First-principles data

At the DFT-PBEsol level, hexagonal silver(I) oxide shows a lowest zone-centre optic mode frequency (negative when imaginary) of 129.2 1/cm.
According to GFN1-xTB (tight binding), anatase titanium dioxide (+3% biaxial strain parallel to (001)) has a lowest zone-centre optic mode frequency (negative when imaginary) of -152.8 1/cm.
At the DFT-PBEsol level, HfSiSe (hafnium silicon selenide) (P4/nmm, no. 129) (+2% (001) biaxial strain, out-of-plane dimension fixed) shows a lowest zone-centre optic mode frequency (negative when imaginary) of 87.91 1/cm.
According to optB88-vdW, hcp gold (+1% (11-20) biaxial strain, out-of-plane dimension fixed) has a lowest zone-centre optic mode frequency (negative when imaginary) of 40.38 1/cm.
According to DFT-PBE, Cu3Au-type Ag3Au has a lowest zone-centre optic mode frequency (negative when imaginary) of 92.77 1/cm.
According to DFT-PBEsol, IrRhAl2 (P4/mmm, no. 123) (+2% biaxial strain parallel to (001)) has a lowest zone-centre optic mode frequency (negative when imaginary) of 119.7 1/cm.
At the PET-OMat-S (machine-learned potential) level, CuCoAl (Pmmm) shows a lowest zone-centre optic mode frequency (negative when imaginary) of 100.7 1/cm.
According to DFT-PBEsol, PbSn3O8 (Cmmm) has a lowest zone-centre optic mode frequency (negative when imaginary) of 81.92 1/cm.